Calculated properties

We ran PBEsol on Sn₂SiGe₃Se₁₂ (P1, #1) and found that its energy of mixing from SnGe2Se6 and SnSi2Se6 in the C2/c structure is -0.449 meV/atom. When Sn₂Si₃GeSe₁₂ (P1, #1) is calculated with M06-SX (remark: doubtful: it includes the strain energy of another functional's geometry), the energy of mixing from SnGe2Se6 and SnSi2Se6 in the C2/c structure is -0.259 meV/atom.